Simulation summary

Cu3Lu2LaSi3 (space group P-6m2) was studied in r2SCAN, where its net magnetic moment μ equals 0.0 μ_B/atom.
Within r2SCAN+rVV10, MnBrCl (space group P2/m) is found to have a net magnetic moment μ of 0.0 μ_B/atom.
NaAsSeS (space group Cc) was studied in r2SCAN+rVV10, where its net magnetic moment μ equals 0.0 μ_B/atom.
Within r2SCAN, Au3Zr (space group Pmmn) is found to have a net magnetic moment μ of 0.0 μ_B/atom.